Calculated properties

pristine W(110) compared to a-SiO2 with a surface OH density of 4.1 per nm², initial uptake of HfCl4 after the inhibitor 1,2,4-triazole (100 Pa; a layer with a one-molecule gap in each cell wherever it stays), precursor at 10 Pa by transition-state theory on r2SCAN+rVV10 (no better than guessing on published processes) (remark: this method missed its lab check on sticking probabilities; first steps on ideal surfaces, not a film's selectivity; one patch of a glass that a learned potential made; the slab has a lower form; this approach missed its lab check on selectivity; uptake on W(110) may be too high) → log10 of the uptake rate on W(110) over that on SiO2 (150 °C) 0.0, log10 of the uptake rate on W(110) over that on SiO2 (250 °C) 0.0, log10 of the uptake rate on W(110) over that on SiO2 (350 °C) 0.0